Calculated properties

Task: estimate the MACE-MPA-0 (machine-learned potential) result for orthorhombic Hf$_2$Al$_3$ (Fdd2).
Answer: enthalpy of formation -0.4 eV atom⁻¹

Q: What does MACE-MPA-0 (machine-learned potential) give for trigonal Sr$_3$Ca$_3$Sn$_2$O (P$\bar{3}$m1) ((2+2) SL)?
A: The enthalpy of formation is -1.0 eV atom⁻¹.

Task: estimate the GGA-PBEsol result for monoclinic RbHTe (P2$_1$/m).
Answer: enthalpy of formation -0.5 eV atom⁻¹

Q: What does r²SCAN give for HfTiIr2 (Pmma) (2 + 2 superlattice)?
A: The enthalpy of formation is -1.0 eV atom⁻¹.

Q: What does SCAN+rVV10 give for monoclinic BaSrO$_8$ (P2/m) ((2+2) SL) (remark: doubtful: it includes the strain energy of another functional's geometry)?
A: The enthalpy of formation is -1.1 eV atom⁻¹.

Task: estimate the RPA@r²SCAN result for orthorhombic AuF$_2$ (Immm).
Answer: enthalpy of formation -0.7 eV atom⁻¹

Task: estimate the r²SCAN result for orthorhombic BaSrAu$_3$Al$_4$As (Pmm2) ((1+1) SL).
Answer: enthalpy of formation -0.7 eV atom⁻¹

Q: What does r²SCAN+D3(BJ) give for an isolated sheet of Sb$_2$SSe$_2$?
A: The enthalpy of formation is -0.2 eV atom⁻¹.